Computed values

Calculations on the (110) surface plane of ordered Ta0.8Nb0.2Mo (No. 123) (film thickness 9.0 Å) with DFT (r2SCAN) yield a mean distance to the nearest neighbour of 2.726 Å, a distance between the film's outermost nuclei of 6.777 Å and a shortest distance between two atoms of 2.697 Å.
With HSE03, we obtain for the (010) surface plane of RuRh2Pt6 (No. 12) (film thickness 7.7 Å) a theoretical band gap of 0.0 eV.
With WC, we obtain for I replacing Cl (I_Cl) in Cs4HClBr2 (No. 10) (substituted fraction x = 1/4) (remark: doubtful: it includes the strain energy of another functional's geometry) a substitution energy of 0.9 eV.
With vdW-DF-C09, we obtain for VTa2Si2 (No. 127) a density of states within about 0.4 eV of the Fermi level of 0.634 states/eV per atom.
With DFT (r2SCAN), we obtain for the (010) surface plane of BaN3Cl (No. 11) (film thickness 8.9 Å) an electron affinity of 1.4 eV.
With r²SCAN+SOC, we obtain for the (110) surface plane of Ba2SrSeO6 (No. 225) (film thickness 11.8 Å) (remark: doubtful: it includes the strain energy of another functional's geometry) a surface energy of 1.2 J/m².
With r²SCAN+SOC, we obtain for Hg replacing Zn (Hg_Zn) in Ba3Zn2Sn2 (No. 12) (substituted fraction x = 1/8) (remark: doubtful: it includes the strain energy of another functional's geometry) a substitution energy of -0.8 eV.
Calculations on the (100) surface of SrPd2Si2 (I4/mmm) (10.7 Å film) with BLYP (remark: doubtful: it includes the strain energy of another functional's geometry) yield a surface energy of 0.6 J/m².